Computed values

LAK on r²SCAN geometries run on amorphous indium zinc oxide with an atomic In:Zn ratio of 1:3, H atom (neighbours Zn at 1.63 Å (which has 3 O), Zn at 1.68 Å (4 O); nearest O at 2.45 and 2.77 Å) at interstitial H (charge -1; as H on metal; nearest metals Zn at 1.6 Å, Zn at 1.7 Å, Zn at 2.8 Å, Zn at 3.1 Å and Zn at 3.2 Å) (remark: such values missed their lab check, which had only other elements; a learned potential made the glass; usually not the lowest form at this charge; includes a lasting rearrangement of the glass) finished: quadrupole coupling C_Q of ²H = 0.084 MHz, field-gradient asymmetry η = 0.19
r²SCAN+rVV10 run on SiO2(101) (α-cristobalite, single SiOH: 4.9 nm⁻²), surface O atom (bonded to Si, and to Ni of the adsorbate; 0.2 Å below the adsorbate-free surface's top heavy atom) beside the adsorbed product of the step O-H* + Ni(acac)2 → O-Ni(acac)* + Hacac, surface coverage 0.61 nm⁻² (remark: the product may have lower forms) finished: bond length O-Si = 1.58 Å, bond length O-Ni (to the adsorbate) = 1.83 Å
r2SCAN meta-GGA run on W (tungsten) [Pm-3n], interstitial helium, additional low-lying site, He in 4-fold W coordination, offset by 1.61 Å from the nearest unrelaxed W position finished: vibrational energy ħω of He in the fixed host (lowest of three modes) = 42 meV, vibrational energy ħω of He in the fixed host (middle of three modes) = 62 meV, vibrational energy ħω of He in the fixed host (highest of three modes) = 89 meV
optB86b-vdW run on two-layer PtSSe-on-GaS stack in AbbA CbA order, S-Pt-Se from the bottom within PtSSe, site order bottom to top, uppercase = anion, coherently strained layers (remark: not checked against measurements) finished: electrostatic potential step (vacuum above minus below) = 480.3 mV, interlayer shear mode of rigid layers = 20.2 cm-1, interlayer breathing mode of rigid layers = 26.9 cm-1